Computed values

crystal	space group	theory	result
C14H19ClO	P21/m, No. 11	r2SCAN+rVV10	hole mass (along a) 24 m_e
In3O7V	Cmcm, No. 63	r²SCAN	hole mass (along a) 1.2 m_e; hole mass (along c) 2.1 m_e; hole mass (along b) 2.9 m_e
CsPuSbO6	Imma	r²SCAN	hole mass (along b) 2.9 m_e; hole mass (along c) 17 m_e; hole mass (along a) 36 m_e
CdK2O10Se2	P-1, No. 2	r²SCAN	hole mass (at 17° from [110]) 5.9 m_e; hole mass (at 20° from [1−10]) 7.5 m_e; hole mass (at 2° from c) 23 m_e
SrCa(O2)2	C2/m	r²SCAN	hole mass (at 4° from a) 1.2 m_e; hole mass (along b) 4.0 m_e; hole mass (at 4° from the normal to the ab plane) 5.4 m_e
Li5O4Sc	P2/m, No. 10	r²SCAN	hole mass (at 4° from [101]) 1.4 m_e; hole mass (at 2° from [10−1]) 3.2 m_e; hole mass (along b) 4.5 m_e
tetragonal potassium bifluoride	-	r²SCAN	hole mass (in the ab plane) 4.5 m_e
Y2HgOsO8	Cmmm	r²SCAN	hole mass (along c) 0.18 m_e; hole mass (along a) 1.5 m_e; hole mass (along b) 13 m_e
K2SbTe4Tm	P2/m, No. 10	r2SCAN+rVV10	hole mass (along a) 0.47 m_e; hole mass (along b) 1.0 m_e; hole mass (normal to the ab plane) 10 m_e
CaCuSSe2Y	Cmcm, No. 63	r²SCAN	hole mass (along c) 0.85 m_e; hole mass (along a) 0.95 m_e; hole mass (along b) 1.4 m_e
F6PtZn	R-3, No. 148	r²SCAN	hole mass (in the ab plane) 4.7 m_e; hole mass (along c) 2.9 m_e
Ca4CuP3	P63/mmc, No. 194	r²SCAN	hole mass (in the ab plane) 0.32 m_e
GaRuF6	R-3	r²SCAN	hole mass (in the ab plane) 14 m_e; hole mass (along c) 43 m_e
F5OTi2	P3221, No. 154	r2SCAN+U	hole mass (in the ab plane) 3.2 m_e; hole mass (along c) 40 m_e
F6H3NSb	C2/c, No. 15	r2SCAN+rVV10	hole mass (along [10−1]) 20 m_e; hole mass (at 21° from [101]) 29 m_e; hole mass (along b) 30 m_e
Cd2Cs2F7Rb	I4/mmm, No. 139	r²SCAN	hole mass (in the ab plane) 1.4 m_e
F7Fe4O	Cm, No. 8	r2SCAN+U	hole mass (along c) 34 m_e
Ce3N2Sb2	C2/m, No. 12	r²SCAN	hole mass (at 19° from c) 0.55 m_e; hole mass (at 19° from the normal to the bc plane) 1.7 m_e; hole mass (along b) 2.2 m_e
BaCdClSb	P4/nmm, No. 129	r2SCAN+rVV10	hole mass (in the ab plane) 0.32 m_e; hole mass (along c) 4.7 m_e
imiterite Ag2HgS2	-	r²SCAN	hole mass (normal to the bc plane) 0.64 m_e; hole mass (along b) 2.2 m_e; hole mass (along c) 2.9 m_e
AgCa2SbSe4	P2/m, No. 10	r2SCAN+rVV10	hole mass (along b) 0.32 m_e; hole mass (at 5° from [101]) 0.68 m_e; hole mass (at 6° from [10−1]) 6.0 m_e
ZnNiF5	P21/c	r2SCAN+U	hole mass (normal to the bc plane) 7.1 m_e; hole mass (along b) 12 m_e; hole mass (along c) 16 m_e
NaFe2Cl6	C2	r2SCAN+U+rVV10	hole mass (along c) 10 m_e
CmH2I	R-3m, No. 166	r2SCAN+rVV10	hole mass (in the ab plane) 0.62 m_e; hole mass (along c) 15 m_e
As2MgO7V	P21/c, No. 14	r2SCAN+U	hole mass (at 12° from a) 8.6 m_e; hole mass (at 12° from the normal to the ab plane) 26 m_e; hole mass (along b) 27 m_e
C8H10MnN4O6	P21/c, No. 14	r2SCAN+rVV10	hole mass (along a) 4.5 m_e
CdLi2Se4Zr	P2/m, No. 10	r²SCAN	hole mass (along b) 0.27 m_e; hole mass (at 8° from c) 1.2 m_e; hole mass (at 8° from the normal to the bc plane) 5.8 m_e
As2BeK2Mg	Ibam, No. 72	r²SCAN	hole mass (along c) 0.44 m_e; hole mass (along a) 0.52 m_e; hole mass (along b) 19 m_e
LiTbP4O12 (lithium terbium tetraphosphate)	C2/c, No. 15	r²SCAN	hole mass (at 4° from c) 17 m_e; hole mass (at 4° from the normal to the bc plane) 23 m_e; hole mass (along b) 34 m_e
ThTi2O6 (thorium titanate)	C2/c, No. 15	r²SCAN	hole mass (at 4° from the normal to the ab plane) 2.5 m_e; hole mass (at 4° from a) 4.9 m_e; hole mass (along b) 6.1 m_e
CsCdAuTe2	Cmme	r2SCAN+rVV10	hole mass (along b) 0.41 m_e; hole mass (along c) 1.0 m_e; hole mass (along a) 1.4 m_e
BaY2Se4	Pnma	r2SCAN+rVV10	hole mass (along a) 0.35 m_e; hole mass (along c) 1.4 m_e; hole mass (along b) 2.1 m_e